DFT results

Compound; Case; Method; Remark; Result
amorphous InGaZnO4; "Ga atom (neighbours O at 1.88, 1.90, 1.96 and 2.00 Å; H at 1.68 Å; nearest metal In at 2.95 Å; 1.68 Å from the defect) at an O vacancy holding two H (charge +2; as one H on metal and a hydroxyl; the missing O was bonded to 2 In, 1 Ga and 1 Zn; nearest metals Ga at 2.0 Å, In at 2.2 Å, Zn at 2.5 Å, In at 2.5 Å and Zn at 3.2 Å)"; LAK ΔSCF on r2SCAN geometries; "not checked against measurements; a learned potential made the glass; without the cell's charged background, about 0.2 eV higher per unit of positive charge"; ΔBE(Ga 2p) relative to the Ga mean in the defect-free film 0.13 eV
Al2SiO5 with an amorphous structure; reaction Al-O + HF → Al-F + H-O of one molecule with one Al-O bond, single site chosen for low TS energy, bond length: 1.72 Å, attacked Al coordination: 4 O, leaving O coordination: 1 Si + 1 Al, bond angle at that O: 121°; r2SCAN on r2SCAN+rVV10 geometries; "barely checked against measurements; a learned potential made the glass; probably about 0.2 eV too low, to judge by coupled cluster on molecules; the search is unsure in glasses with a metal; the attacked bond doesn't fully break"; barrier height ΔE‡ relative to the infinitely separated molecule and glass -0.42 eV
elemental silicon (Si); arsenic–platinum complex (AsSi–PtSi), charge -1, spin 1, about C3v symmetry, nucleus: Si with 4 Si at 2.36 Å, 7.69 Å from the atom with the most spin, mean of 6 alike; HSE06; "the ground state is unsure; sensitive to the k-mesh"; "site spin magnetisation (Voronoi-cell integration) 0.013 electrons; l = 0 projected spin population in the atom's PAW sphere 0.001 electrons; l = 1 component of the spin population in the atom's PAW sphere 0.005 electrons"
cyclo[C(CH3)(SiH)CHCHCHCH] adsorbed on Sc/Si-terminated ScSi(010) (axes c < a < b); -; rev-vdW-DF2; the program warned about an electronic state; "d_min(Si_ads-Si_surf) 2.43 Å; nearest-neighbour Si_ads–Sc_surf distance 2.65 Å; nearest-neighbour H_ads–Sc_surf distance 2.06 Å; nearest-neighbour C_ads–Sc_surf distance 2.75 Å; largest C-C bond length inside the adsorbate 1.54 Å; length of the C–Si bond in the adsorbed state 1.97 Å"
gas-phase reaction MoBr5 → MoBr4 + Br; -; PBE0-D3(BJ); -; "Mo-Br bond length to the leaving ligand in the reactant 2.433 Å; total WMBO to the leaving ligand 0.94; relaxed force constant of the breaking bond 154 N/m; total Bader charge of the departing ligand in the reactant complex -0.38 e; vertical electronic dissociation energy (unrelaxed fragments) 208 kJ/mol"
gas-phase ion-pair formation e⁻ + Nb(NtBu)Cl3 → Nb(NtBu)Cl2⁺ + Cl⁻ + e⁻; -; B2GP-PLYP-D3(BJ)//ωB97X-D3(BJ); not checked against measurements; thermodynamic threshold energy at 0 K 8.61 eV
otherwise H-covered Si(001)-2×1; "reaction SbH3(g) → SbH2* + H* (dissociative adsorption; SbH2 goes to the Ge atom and H to the Si atom) at the two atoms of one dimer (bare Si and bare Ge), 2.36 nm² cell"; transition-state theory on HSE06-D3(BJ)//r2SCAN+rVV10; r2SCAN+rVV10 missed its lab check on barriers; "log10(rate/s⁻¹) per free site from the gas at 1 Torr, 800 °C 4.4; log10(rate/s⁻¹) per free site from the gas at 1 Torr, 1000 °C 4.1; log10 of the rate coefficient in s⁻¹ for crossing the barrier out of the adsorbed state at 400 °C 8.8; log10 of the rate coefficient in s⁻¹ for crossing the barrier out of the adsorbed state at 600 °C 9.5; log10 of the rate coefficient in s⁻¹ for crossing the barrier out of the adsorbed state at 800 °C 10.0; log10 of the rate coefficient in s⁻¹ for crossing the barrier out of the adsorbed state at 1000 °C 10.3"
SiO2 with an amorphous structure; reaction Si-O + CH3OH → Si-OCH3 + H-O of one molecule with one Si-O bond, before the reactant molecule is introduced, at a 1.61 Å bond chosen as representative, target Si bound to 4 O, leaving-group O shared by 2 Si with a bridging angle of 158°; r2SCAN+rVV10; a learned potential made the glass; "q_Bader(attacked Si) 3.27 e; AIM charge on the departing oxygen atom -1.64 e"
gaseous SnMe⁻; triplet, anion of: methyltin; ωB97M-V//ωB97X-D3(BJ); the singlet is spin-contaminated, so the true gap is probably about twice this; ΔE_elec(singlet − triplet) 0.18 eV
Σ59 (7-13)[11-2] symmetric tilt grain boundary in bcc W; -; RPBE; the same calculation in r2SCAN missed its lab check; GBE (grain boundary energy) 2.705 J/m²
aqueous oxidation of the Si-Si bond of SiF-Si under the dimer of a nine-atom cage cut from Si(100) and capped with H (a cluster model of silicon) by peracetic acid; with 3 extra water molecules treated explicitly, 1 mol L⁻¹ etchant, oxidation via a multistep mechanism; PBE0-D3(BJ)/SMD//B3LYP-D4; this method missed its lab check; "Gibbs free energy barrier at 25 °C (largest rise from the reactants or any preceding minimum) 67.7 kJ/mol; log10 of the per-bond transition state theory rate in s⁻¹ at 25 °C in 1 M etchant 0.9"
initially bare Al(111), after adsorbing 10.9 I per nm²; reaction I(g) → I(surface), 0.83 nm² cell; RPBE//r2SCAN+rVV10; "r2SCAN+rVV10 missed its lab check; a rebuilt layer, which a real surface needn't reach"; mean reaction energy between zero coverage and this coverage -1.69 eV
alpha-aluminum(III) oxide; iron in an interstitial position (Fe_i); HSE06; "a lower state may be missing; less sure for a partly filled d or f shell; the host's gap may be too narrow; this method missed its lab check"; "transition level ε(3+/2+) measured from the VBM 1.93 eV; transition level ε(3+/2+) measured down from the CBM 6.18 eV; transition level ε(2+/+) measured from the VBM 4.62 eV; transition level ε(2+/+) measured down from the CBM 3.49 eV; transition level ε(+/0) measured from the VBM 6.72 eV; transition level ε(+/0) measured down from the CBM 1.39 eV"
decomposition of surface-bound CH3I to surface-bound CH3 and iodine adatom on Mo(111); -; harmonic transition-state theory on optB88-vdW//rev-vdW-DF2; the same calculation in rev-vdW-DF2 missed its lab check on barriers; "log10 of the forward rate constant in s⁻¹ at 200 °C 11.6; log10 of the forward rate constant in s⁻¹ at 300 °C 11.7; log10 of the forward rate constant in s⁻¹ at 400 °C 11.8; log10(k_rev/s⁻¹) at 300 °C, per site at unit coverages -6.8; log10 γ at 300 °C, γ = reaction probability per gas-surface collision 0.0"
gas-phase reaction Hf(MeCp)2Me(OMe) + H2O → Hf(MeCp)2(OH)(OMe) + CH4; -; PBE0-D3(BJ); "not checked against measurements; the barrier from the reactants' complex may be much higher"; "apparent enthalpy barrier of the single step at 298 K, relative to infinitely separated reactants 49.4 kJ/mol; entropy of activation at 298 K and 1 bar (elementary step, from separated reactants) -170 J/(mol K)"
amorphous In-Ga-Zn oxide (In:Ga:Zn = 10:1:1); "Zn atom (bonded to 5 O; 3.46 Å from the defect) at interstitial H (charge -1; as H on metal; nearest metals In at 1.8 Å, In at 1.9 Å, Ga at 3.1 Å, Ga at 3.3 Å and In at 3.3 Å)"; r²SCAN; "such values missed their lab check; a learned potential made the glass; usually not the lowest form at this charge; includes a lasting rearrangement of the glass"; "⁶⁷Zn NMR quadrupolar coupling parameter C_Q 13.9 MHz; quadrupolar asymmetry 0.25"
clean ruthenium (0001) surface; "reaction Ru(EtCp)2 → C14H17Ru* + H* (by C-H scission; Ru(EtCp)2 = bis(ethylcyclopentadienyl)ruthenium) at a full inhibitor layer of N,N-dimethylaniline (bound by PhNMe2 → C8H10N* + ½ H2; 1.9 per nm²), 1.57 nm² periodic slab, gas held at 10 Pa"; transition-state theory on optB88-vdW//r2SCAN+rVV10; "not checked against measurements; assumes that the H is carried off; with estimated vibrations"; "log₁₀ of the net reaction rate per surface site (s⁻¹) at 150 °C, side reactions ignored -8.1; log₁₀ of the net reaction rate per surface site (s⁻¹) at 250 °C, side reactions ignored -6.8; log₁₀ of the net reaction rate per surface site (s⁻¹) at 350 °C, side reactions ignored -6.0"
the gas-phase reaction InF3(py) → InF3 + pyridine; py: pyridine; a collision-limit estimate on r2SCAN-D4//PBE0-D3(BJ); not checked against measurements; "upper limit of log10 k∞ (k∞ in s⁻¹) at 200 °C 0.1; upper limit of log10 k∞ (k∞ in s⁻¹) at 300 °C 3.1; upper limit of log10 k∞ (k∞ in s⁻¹) at 400 °C 5.2"
half-Heusler NiZnSb; -; r2SCAN + Boltzmann transport with electron-phonon scattering; this method missed its lab check; "phonon-limited electrical resistivity at 295 K 7.70 uOhm cm; electron mean free path λ at 295 K, from the ρλ product and the phonon-limited resistivity 12.8 nm"
polar orthorhombic (Pca21) Hf0.5Zr0.5O2 with Cd on 3.12% of the cation sites and compensating vacancies on 1.56% of the O sites; stress-free, one quasi-random Zr16Hf15CdO63 cell, uniform polarization reversal through the tetragonal structure; r2SCAN+rVV10; -; "mean displacement of the anion sublattice relative to the cation sublattice 0.537 Å; effective charge per anion over the polarization reversal path -1.96 e"
elementary step CH2C(O)CHC(CH2)O* + O* → CH2C(O)CHC(CH)O* + OH* on Rh(111); -; RPBE//rev-vdW-DF2; not checked against measurements; Δ_rE for separately adsorbed species 0.68 eV
the gas-phase dissociative electron attachment e⁻ + AlEtCl2 → AlEtCl + Cl⁻; -; CCSD(T)//ωB97X-D3(BJ); not checked against measurements; thermodynamic threshold energy at 0 K 1.59 eV
clean GaN(0001) with N adatoms, strained by +3.0% in its plane; reaction 2 N (adatoms) → N2(g) (desorption of a group V dimer) at two adatoms in neighbouring hollows (bare N and bare N), not counting the cost of moving one adatom there from the 2×2 pattern, 1.11 nm² cell; HSE06-D3(BJ)//r2SCAN+rVV10; "not checked against measurements; the surface rearranged as it relaxed"; reaction energy with products at infinite separation 0.00 eV
a-InZnO (In:Zn = 1:2); "O atom (bonded to 2 In and 2 Zn; 2.87 Å from the defect) at interstitial H (charge -1; as H on metal; nearest metals Zn at 1.6 Å, Zn at 1.8 Å, Zn at 2.3 Å, Zn at 3.1 Å and In at 3.3 Å)"; HSE06 on r2SCAN geometries; "such values missed their lab check; a learned potential made the glass; usually not the lowest form at this charge; includes a lasting rearrangement of the glass"; NQCC C_Q for ¹⁷O 4.06 MHz
formation of [Cu(C3H2O4)(H2O)2]⁻ from [Cu(H2O)4]⁺ and C3H2O4²⁻ in aqueous solution with release of 2 H2O; ligand, in any protonation state: malonate; ωB97M-V/SMD//B3LYP-D4 with no outer waters; "this method missed its lab check; the method's mean absolute error on like measurements is 8.1 log units"; "base-10 logarithm of the binding constant K at 25 °C 7.2; ΔG° of reaction at 25 °C -41.0 kJ/mol"
hydroxylated m-ZrO2(-111) surface (4.5 bridging OH/nm²); "reaction O-H* + Ru(EtCp)2 → O-Ru(EtCp)* + EtCpH (Ru(EtCp)2 = bis(ethylcyclopentadienyl)ruthenium) at a full inhibitor layer of aniline (bound by aniline + OH* → C6H6N* + H2O; 2.3 per nm²), less one molecule per cell,, 1.33 nm² periodic slab, gas held at 10 Pa"; transition-state theory on optB88-vdW//r2SCAN+rVV10; "not checked against measurements; the separated products may be too high; with estimated vibrations"; decadic logarithm of the rate constant for release of the gaseous product from the surface in s⁻¹ at 250 °C 12.3
one Ru atom on free-standing monolayer 1H-MoS2 with a 21.8° tilt boundary of pentagons and heptagons, with S-S bonds; where it lands; r2SCAN+rVV10; the spin state depends on the k-mesh; "μ_Ru (Hirshfeld) 0.02 μB; net spin moment 2 μB"
MoCl2(NH2)⁺ + Cl + 2e⁻ channel in electron ionization of gaseous MoCl3(NH2); -; CCSD(T)//ωB97X-D3(BJ); not checked against measurements; thermodynamic threshold energy at 0 K 11.59 eV
amorphous In-Ga-Zn-O (In:Ga:Zn = 1:1:4); O atom (bonded to 2 In and 1 Zn at 1.89 to 2.05 Å), pristine, quenched model 1; r²SCAN; "such values missed their lab check; a learned potential made the glass"; "NQCC C_Q for ¹⁷O 4.79 MHz; quadrupolar asymmetry 0.50"
gas-phase DEA reaction W(CF3)F5 + e⁻ → W(CF3)F4⁻ + F; -; ωB97M-V//ωB97X-D3(BJ); not checked against measurements; thermodynamic threshold energy at 0 K 1.25 eV
glassy Ga2O3; "Ga atom (bonded to 4 O; 3.59 Å from the defect) at an O vacancy (charge +2; the missing O was bonded to 4 Ga; nearest metals Ga at 2.1 Å, Ga at 2.2 Å, Ga at 2.3 Å, Ga at 2.4 Å and Ga at 3.3 Å)"; LAK on r2SCAN geometries; "such values missed their lab check; a learned potential made the glass; the sign means little, as η is near 1"; ⁷¹Ga quadrupolar coupling constant C_Q -13.6 MHz
aqueous cleavage of the Sn-O bond of Sn(OH)3-OIn(OH)2(H2O) (a cluster model of an oxide of In, Ga, Zn or Sn, such as IGZO or ITO) by H3PO4; alternative path (not the lowest found) with the incoming ligand adding to the metal first, 3 extra explicit waters, 1 M etchant; PBE0-D3(BJ)/SMD//B3LYP-D4; "this method missed its lab check; the metal has fewer neighbors than in many solids, so may react far more easily than its film; the metal may hold too few waters; ωB97M-V's barriers on metals are below measured ones; forms with a further bridge, which can be much lower, were left out"; Gibbs free energy barrier at 25 °C (largest rise from the reactants or any preceding minimum) 67.9 kJ/mol